Simulation summary

DFT-r2SCAN gives Sr2HfTiO6 [Pmm2, no. 25] ((001) biaxial strain, ε = +1.5%) a d_max from Sr to its first coordination shell of 2.987 Å and an εzz (z normal to the (001) plane) of -0.910 %.
DFT-HSE06 predicts that Al5P2As3 [I-4m2, no. 119] (under uniaxial strain of -2% in the [100] direction) has a calculated energy band gap of 1.91 eV.
PBE+D3 gives Hg6SeTe5 [Cm, no. 8] a calculated energy band gap of 0.00 eV.
DFT-PBEsol gives Bi2RuAlO6 [P4/mmm, no. 123] a formation energy of -1.47 eV atom⁻¹.